Calculations on a C dangling bond (backed by three Si) with added SH near the interface of Al2O3 on 4H-SiC(0001) (1.1 Å into the 4H-SiC from interface 2, the C face, (000-1), of 4H-SiC against Al2O3) with HSE06 (remark: one site in one model; the site was built around H, so may be tight; a lower structure may be missing; the passivant also bonds to other atoms; a nearby site is lower; a lower state of another sort isn't counted; its depth differs with its charge; not checked against measurements) yield a binding energy (positive if bound) relative to a free SH radical, charge 0 before and after of -0.15 eV, a binding energy (positive if bound) relative to a free SH radical (Fermi level at the VBM of 4H-SiC) of -0.15 eV and a binding energy (positive if bound) relative to a free SH radical (Fermi level at mid-gap of 4H-SiC) of -0.46 eV.
Calculations on the gas-phase protolysis Sc(acac)3 + HI → Sc(acac)2I + Hacac (Hacac: acetylacetone (enol), acac: acetylacetonate) with PBE0-D3(BJ)//ωB97X-D3(BJ) (remark: the same calculation in ωB97M-V missed its lab check on activation energies) yield an enthalpy of the singlet transition state for step 2 of 2 relative to the separated reactants at 298 K of -7.3 kJ/mol.
With r2SCAN, we obtain for Cl-for-Si substitution at the Σ11 (113)[1-10] symmetric tilt grain boundary in cubic fluorite-type CoSi₂ (substituting for Si 1.1 Å from the boundary plane, one solute atom per 0.94 nm²) (remark: not checked against measurements; may not be fully relaxed) an energy change on moving the solute from a substitutional site in bulk CoSi₂ to the segregation site of -0.98 eV.
Calculations on an ordered monolayer of the amine C10H6F17N (R-NH2 → RNH2*, R = 1H,1H,2H,2H-perfluorodecyl) on bare (010) facet of the β polymorph of Ga₂O₃ with r2SCAN+rVV10 on rev-vdW-DF2 geometries (remark: this kind of calculation missed its lab check) yield a grafting density σ with the lower energy per molecule (tested at 1.46 and 2.91) of 1.46 molecules/nm².
With ωB97X-D3(BJ), we obtain for an intermediate of the gas-phase reaction CoCp2 + Si(OCH3)(OSiH3)3 → Co(CH3O)Cp + Si(OSiH3)3(cyclo[CHCHCHCHCH]) (doublet, with both the old and the new bonds; second reactant: a molecular model of a methoxy group; surface modeled: silica) a Co–C distance (bond broken in the reaction) of 2.13 Å, a bond order (Mayer) of the Co–C bond broken on going from reactants to products of 1.05, a Si–O distance (bond broken in the reaction) of 1.87 Å, a bond order (Mayer) of the Si–O bond broken on going from reactants to products of 0.61, a Co-O bond distance (bond that forms during the reaction) of 1.89 Å and a Mayer bond index of the Co-O bond that the reaction creates of 0.52.
With RPBE-D3//r2SCAN+rVV10, we obtain for SiH₂Cl₂ adsorbate on an AlN(10-10) slab whose top Al each carry one F and whose top N each carry one H (coverage 1.08 per nm², intact) (remark: not checked against measurements; at best metastable, as a reacted form is lower in r2SCAN+rVV10) an energy of adsorption, negative when adsorption is favorable of -0.43 eV.
Calculations on an N atom (in C11H24N3Zr; bonded to H, 2 C and Zr) of reacted ZrCp(NMe2)3 (turned into C11H24N3Zr (with H from the slab, on O)) on Si0.5Ge0.5(100), with OH on each dimer's Si and H on its Ge, on alternate sides of the row (coverage 0.82 per nm²) with PBEsol ΔSCF on r2SCAN+rVV10 geometries (remark: not checked against measurements; one random arrangement of the alloy; other products may be lower) yield a N 1s core-level shift (CLS) vs. gas-phase CpZr(NMe2)3 N bonded to 2 C and Zr, mean of 3 alike atoms of 1.48 eV.
With LC-ωPBE-D3(BJ)/SMD//B3LYP-D4, we obtain for oxidation of the Ge-Ge bond of cluster-model germanium, GeH(GeH₃)(OH)-GeH₃, by H₂O₂ with added HCl in water (3 further explicit waters, etchant at 1 mol/L, its parts already together, multistep oxidation) (remark: this method missed its lab check) a ΔG(separated reactants → reactant complex) at 25 °C of 1.7 kJ/mol, a relative Gibbs energy of intermediate 1 (adduct, 25 °C, separated reactants = 0) of 10.4 kJ/mol, a ΔG(IM2) relative to isolated reactants (adduct, T = 25 °C) of 30.3 kJ/mol, a Gibbs energy of the third transition state relative to the separated reactants (2 Ge-O bonds form, Ge-Ge breaks, O-O breaks and H transfer, 25 °C) of 142.7 kJ/mol and a Gibbs energy ΔG of the post-reactive complex relative to the reactants at infinite separation (25 °C) of -366.6 kJ/mol.
Calculations on a Sn_Y center in cubic Y₂O₃ (on the Y site with 6 O neighbours at a mean 2.28 Å, net spin 1 μB at charge -2 and 0 μB at charge -3) with DD-r2SCAN (remark: one charge is never the lowest (negative U); the host also self-traps holes; such values missed their lab check) yield an emission bandwidth at 0 K for hole capture by a center of charge -3 of 0.48 eV.
Calculations on B_1 on Rh(111) with RPBE (remark: the same calculation in r2SCAN+rVV10 missed its lab check on barriers) yield a lowest-barrier direction's hop activation energy of 0.478 eV.
Calculations on an ordered monolayer of the aminosilane C10H12F5NSi (O-H* + R-SiMe2(NMe2) → O-SiMe2R* + HNMe2, R = pentafluorophenyl) on hydroxylated α-Al₂O₃(0001) slab with 15.3 bridging OH per nm² of surface (2.04 molecules per nm², 2 per cell) with BEEF-vdW on rev-vdW-DF2 geometries (remark: not checked against measurements) yield a grafting energy per molecule from the vapour onto the ungrafted surface (favourable when negative) of -0.24 eV.
With r2SCAN ΔSCF on r2SCAN+rVV10 geometries, we obtain for a Ga atom (in C2H6GaO3; bonded to O and C, and to 2 O of the surface) of the adsorbed product of the step O-GaMe2* + O3 → O-GaMe(OOOMe)* (earlier: GaMe3 binds at O-H and loses Me as CH4) on (101)-oriented α-cristobalite SiO₂ with a single-silanol surface concentration of 4.9 × 10¹⁴ cm⁻² (coverage 0.61 per nm²) (remark: not checked against measurements; the product may have lower forms) a Ga 2p3/2 binding energy shift relative to Ga bonded to 3 C in gas-phase trimethylgallium of 0.34 eV, an initial-state contribution to the Ga 2p3/2 core-level binding-energy shift relative to Ga bonded to 3 C in gaseous GaMe3 of 0.69 eV and a final-state term of the Ga 2p3/2 CLS (total minus initial-state part) relative to Ga bonded to 3 C in gaseous GaMe3 of -0.35 eV.
With r2SCAN, we obtain for the (Oᵢ + Hf_La) complex in hexagonal La₂O₃ (#164) (charge -1) (remark: such values missed their lab check) an initial-state ΔBE(O 1s) vs. defect-free crystal (single atom at r = 1.0 Å from defect center) of -0.70 eV, a mean initial-state O 1s binding energy shift of 3 atoms at 2.4 Å from the defect centre, relative to the pristine crystal of 0.29 eV, a mean initial-state O 1s binding energy shift of 3 atoms at 2.9 Å from the defect centre, relative to the pristine crystal of -0.43 eV, an initial-state ΔBE(O 1s) vs. defect-free crystal (single atom at r = 3.2 Å from defect center) of 0.01 eV and an initial-state ΔBE(O 1s) vs. defect-free crystal (single atom at r = 3.4 Å from defect center) of -0.48 eV.
Calculations on polar orthorhombic (Pca21) Hf₀.₅Zr₀.₅O₂ with Y on 3.12% of the cation sites and P on 3.12% of the cation sites (stress-free, one quasi-random Hf15Zr15YPO64 cell) with r2SCAN+rVV10 yield a density (ρ) of 7.974 g/cm3 and an effective polar phonon wavenumber of 304 cm^-1.
Calculations on the gas-phase dissociation PtCl2(cod)⁺ → PtCl(cod) + Cl⁺ (cod: 1,5-cyclooctadiene) with ωB97M-V//ωB97X-D3(BJ) (remark: not checked against measurements) yield a ΔE_diss(0 K) of 7.77 eV.
With PBEsol ΔSCF on r2SCAN+rVV10 geometries, we obtain for an N atom (bonded to 2 C and Si, and to Hf of the surface; one of 2 alike) of intact adsorbed SiH(NMe2)3 on clean m-HfO₂(-111) (coverage 0.76 per nm²) (remark: its lab check passed, but had no case like this) a binding energy E_b of the nitrogen 1s level with respect to the vacuum level of the surface without adsorbates (calibrated to one measured line) of 404.07 eV.
Calculations on an Al atom (bonded to 1 H at 1.75 Å and 4 N at 1.93 to 2.00 Å; bonded to the added H; 3.2 Å into the Al0.25Ga0.75N from the interface at the metal face (0001) of Al0.25Ga0.75N) at interstitial H (charge -1; 2.6 Å into the Al0.25Ga0.75N from the interface at the metal face (0001) of Al0.25Ga0.75N) in a stack of Si₃N₄/Al₀.₂₅Ga₀.₇₅N system (polar Al₀.₂₅Ga₀.₇₅N orientations) with HSE06 ΔSCF (remark: atoms' shifts narrowly missed their lab check; one small model of the interface; the frozen core made Al's shifts 12% off in test molecules) yield a ΔBE(Al 2p) vs. the interior average of defect-free Al₀.₂₅Ga₀.₇₅N of -0.77 eV.
Calculations on AlH(CH₃)₂(ad) → Al(CH₃)₂(ad) + H(ad) on NiAl(110) (Al/Ni-terminated) with dmap precoverage 2.4 nm⁻² (1.64 nm² cell, dmap: 1-dimethylamino-2-propoxide) with RPBE//rev-vdW-DF2 (remark: the layer rearranges into a higher form than its reference, and a lower one may exist; an adsorbed state may be short-lived; the layer has a lower arrangement that the search missed; only an estimate, as no saddle converged) yield an activation barrier relative to the adsorbed reactant of 0.05 eV.
With a collision-limit estimate on CCSD(T)//PBE0-D3(BJ), we obtain for the gas-phase reaction Li(OAc) → Li + OAc (remark: not checked against measurements; the program warned about an electronic state) a log10 of the upper limit to the high-pressure-limit rate constant (s⁻¹) at 200 °C of -39.6, a log10 of the upper limit to the high-pressure-limit rate constant (s⁻¹) at 300 °C of -29.8 and a log10 of the upper limit to the high-pressure-limit rate constant (s⁻¹) at 400 °C of -22.9.
With r2SCAN on HSE06 geometries, we obtain for a Rhᵢ center in β-Si₃N₄ (charge +2, spin 1/2, about Ci symmetry, nucleus: N with 3 Si at 1.78 to 1.80 Å and 1 Rh at 2.29 Å, 2.29 Å from the atom with the most spin, mean of 2 alike, the lower in isotropic coupling's size of 2 such) (remark: the sign means little, as η is near 1) a quadrupolar coupling constant C_Q for nitrogen-14 of -0.69 MHz.
With HSE06 on r2SCAN geometries, we obtain for an In atom (bonded to 6 O; 3.85 Å from the defect) at an O vacancy with one H 3.5 Å away (charge -1; as H on metal; the missing O was bonded to 1 In and 3 Zn; the metals nearest to the vacant site are In at 1.6 Å, In at 1.8 Å, Zn at 2.0 Å, Zn at 3.6 Å and In at 3.9 Å) in amorphous InGaZnO4 (cooled at 270 K/ps) (remark: such values missed their lab check, which had only other elements; a learned potential made the glass; metals trap two of the electrons, and in HSE06 such forms are almost never as stable as charge +1; includes a lasting rearrangement of the glass) a ¹¹⁵In NQCC (C_Q) of 172 MHz.
Calculations on Ar on Al's site near Al on Cu's site in CuAl₂ (#140) with r2SCAN (remark: not checked against measurements) yield a formation energy relative to that of off-center Ar on Cu's site of -1.60 eV.
Calculations on magnesium diffusing by the vacancy mechanism in IrAl (#221) (on Ir's site, paired with a vacancy of Ir) with RPBE on r2SCAN geometries (remark: not checked against measurements; an upper bound; activation energies built on it missed their lab check) yield an activation energy for migration in three dimensions of 4.47 eV and a peak energy of the highest impurity–vacancy exchange step, measured from the most strongly bound impurity–vacancy pair of 1.38 eV.
With r2SCAN, we obtain for hafnium diffusing by the vacancy mechanism in W (#229) (on W's site, paired with a vacancy of W) a Q_Bader(Hf), lowest-energy state of 1.36 e, a μ(Hf) in the lowest-energy state of 0 μB, a relaxation volume Ω_rel of the lowest-energy state of -1.1 Å3 and a shortest Hf-W distance in the lowest-energy state of 2.76 Å.
Calculations on a Zr atom (bonded to 4 N, and to N of the surface) of intact adsorbed Zr(NEtMe)4 on bare, distorted (100) surface of cubic TaN (coverage 0.65 per nm²) with r2SCAN on r2SCAN+rVV10 geometries (remark: the thin slab distorts; the surface is metastable, as it has a lower form) yield a Bader effective charge of zirconium in the ground state of 2.27 e, a final-state Bader charge of Zr, including the core-hole charge of 1.93 e and an adsorbate's uptake of Bader electrons in response to core ionisation (overstates the charge transfer) of 1.15.
With PBE0-D3(BJ)/SMD//B3LYP-D4 with no outer waters, we obtain for the aqueous conversion of [CeBr(H2O)8]³⁺ (tricapped trigonal prismatic, singlet) to [CeBr(H2O)7]³⁺ (square antiprismatic, singlet) (balanced by liquid water) (remark: not checked against measurements) a Gibbs energy change under standard-state conditions at 25 °C of -3.0 kJ/mol.
Calculations on Al on Hf's site next to Si on Hf's site in HfZrO4 (Pc) (polar orthorhombic phase, Hf and Zr in alternate (001) planes, charge 0, spin 1/2, about C1 symmetry, nucleus: O with 1 Hf at 2.05 Å, 1 Al at 2.08 Å, 1 Zr at 2.17 Å and 1 O at 2.19 Å, 2.19 Å from the atom with the most spin) with HSE06 (remark: a lower, rearranged state exists) yield a ¹⁷O isotropic hyperfine coupling constant of -76.7 MHz, an anisotropic ¹⁷O hyperfine coupling constant b (A∥ = a + 2b) of -45.5 MHz, a ¹⁷O quadrupole coupling constant of -3.26 MHz, a nuclear quadrupole coupling asymmetry η of 0.38, a local spin population from Voronoi analysis of 0.274 electrons and a PAW-sphere s spin population of the atom of 0.011 electrons.
With ωB97M-V//ωB97X-D3(BJ), we obtain for the gas-phase ion-pair formation e⁻ + W(vtms)(CO)4 → W(vtms)(CO)3⁻ (rearranged) + CO⁺ + e⁻ (vtms: vinyltrimethylsilane) (remark: not checked against measurements) a minimum energy thermochemically required for the reaction at 0 K of 14.24 eV.
Calculations on one Ar atom in amorphous Y₂Si₂O₇ network with r2SCAN+rVV10 (remark: not checked against measurements; a learned potential made the glass) yield an incorporation energy at the lowest-energy site (relative to the isolated gas species, negative if bound, median of 5 supercells) of 0.45 eV and a ZPE-corrected solution energy at the most stable site (relative to the free gas, negative if bound, median of 5 cells) of 0.48 eV.
With r2SCAN molecular dynamics, we obtain for a recoiling Ga atom in GaN (#186) (wurtzite structure, bonded to 4 N, 192-atom cell at 0 K, kicked along [-0.73 1 -0.27 -0.28], 43° from pointing at a bonded neighbour, on a line that passes 1.0 Å from the N atom 3.6 Å ahead, one trajectory after a recoil of 61.6 eV) a kinetic energy of the primary knock-on atom at 5.17 fs of 57.52 eV, a kinetic energy of the primary knock-on atom at 7.8 fs of 53.56 eV, a kinetic energy of the primary knock-on atom at 11.43 fs of 48.84 eV, a kinetic energy of the primary knock-on atom at 17.21 fs of 38.60 eV, a kinetic energy of the primary knock-on atom at 25.97 fs of 19.06 eV and a kinetic energy of the primary knock-on atom at 38.97 fs of 4.57 eV.
With RPBE//r2SCAN+rVV10, we obtain for the reaction SiH3(g) + H* → SiH4(g) (abstraction by a radical) at a surface Si atom on H-terminated 3C-SiC(001)-(2×1) (1.52 nm² cell) (remark: not checked against measurements) an E_ads before reaction (negative = bound) of 0.11 eV, a reaction energy from separated reactants to separated products of -0.34 eV, an energy change from separated reactants to products still adsorbed on the surface of -0.29 eV and an energy needed to release the adsorbed product into the gas phase of -0.05 eV.
Calculations on [Sc(C₂H₅NO₂)(OH)(H₂O)₄]²⁺(aq) ⇌ [Sc(C₂H₄NO₂)(OH)(H₂O)₄]⁺(aq) + H⁺(aq) (ligand, in any protonation state: glycinate) with PBE0-D3(BJ)/SMD//B3LYP-D4 with no outer waters and a literature proton hydration energy (remark: the same calculation in ωB97M-V/SMD missed its lab check; the method's mean absolute error on like measurements is 4.1 log units) yield a −log K_a at 25 °C of 4.3.